Calculated properties

We ran B2GP-PLYP-D3(BJ)//ωB97X-D3(BJ) on the gas-phase dissociative electron attachment e⁻ + RhH(chd) → Rh(chd)⁻ + H (chd: 1,3-cyclohexadiene) (remark: not checked against measurements; spin-contaminated) and found that its thermochemical threshold energy at 0 K is 2.75 eV. We ran LAK on r2SCAN geometries on an In atom (bonded to 5 O; to 6 O without the defect; 2.81 Å from the defect) at interstitial H (charge +1; as a hydroxyl; nearest metals Ga at 2.4 Å, In at 2.4 Å, Ga at 2.6 Å, Ga at 2.6 Å and In at 2.8 Å) in In-Ga-O in the amorphous phase (In:Ga at. ratio 2:1) (remark: such values missed their lab check, which had only other elements; a learned potential made the glass; includes a lasting rearrangement of the glass) and found that its quadrupole coupling C_Q of ¹¹⁵In is -253 MHz. When one Ti atom filling a single Sc vacancy 4.9 Å beneath the Al/Sc-terminated (111) facet of Al3Sc is calculated with BEEF-vdW on rescaled rev-vdW-DF2 geometries (remark: the same calculation in rev-vdW-DF2 missed its lab check on pure metals), the substitution energy (Ti taken from solid Ti, Sc returned to solid Sc) is 0.26 eV. We ran rev-vdW-DF2 on an ordered monolayer of the phosphonic acid C4H11O3P (R-PO(OH)2 → RPO3H* + H*, R = butyl, H* on a surface anion) on adsorbate-free anatase TiO2(101) (areal density 2.58 nm⁻², 1-molecule supercell) (remark: this kind of calculation missed its lab check; such tilts were far too large) and found that its tilt of the tails from the surface normal is 93 degrees. We ran RPBE on rescaled r2SCAN geometries on a freestanding (0001) thin film (t = 4.1 nm) of Os (space group P63/mmc) (19 ML thick) (remark: not checked against measurements) and found that its excess energy over the bulk crystal (0 K) is 0.120 eV/atom and its excess energy per nominal surface area (0 K) is 2.77 J/m². When the step MoF6* + H* → MoF5* + HF* on Mo(321) with a preadsorbed H coverage of 10.8 nm⁻² (slab cell with a surface area of 1.11 nm²) is calculated with r2SCAN+rVV10//rev-vdW-DF2 (remark: the same calculation in rev-vdW-DF2 missed its lab check on clean surfaces' barriers; an adsorbed state may be short-lived; a ligand has nearly left the adsorbed molecule; the barrier may be too low, as DFT didn't follow the whole path; only an estimate, as no saddle converged), the activation barrier from the separately adsorbed reactants is 1.66 eV. We ran optB88-vdW on rev-vdW-DF2 geometries on an ordered monolayer of the carboxylic acid C7H6O2 (R-COOH → RCOO* + ½ H2, R = phenyl) on bare TiN(100) surface (remark: this kind of calculation missed its lab check) and found that its packing density with the lowest energy per molecule (out of 3.2, 3.74 and 4.48) is 4.48 molecules/nm². We ran r2SCAN+rVV10 on atomic N adsorbed on 4H-SiC(0001), with one OH on each top Si atom (adsorbate density 1.02 nm^-2) (remark: not checked against measurements; an idealized termination; at best metastable, as a reacted form is lower in r2SCAN+rVV10) and found that its adsorption energy (negative if bound) is -0.08 eV and its adsorption energy (against half a free N2 molecule) is 4.71 eV.